Within PBE0, LiNaO4W in No. 82 is found to have a calculated band gap of 7.35 eV. Within r2SCAN, AlCoFe in No. 194 is found to have a calculated band gap of 0.00 eV.